First-principles data

With r2SCAN+rVV10, we obtain for a loss peak (mostly the N-H stretch of weakly hydrogen-bonded NH bonded to three Ga) in the infrared difference spectrum (after less before, reacting groups only, field normal to the surface, 20 cm-1 line width) of the step N-H* + HfCl4 → N-HfCl3* + HCl on GaN(101̄0) with 1 ML NH₂ atop surface Ga and 1 ML H atop surface N (one per site) (lateral cell size 1.0 nm²) (remark: not checked against measurements; the product may have lower forms) an IR intensity loss per cell (equivalent single line of the same peak height) of 8.0 km/mol.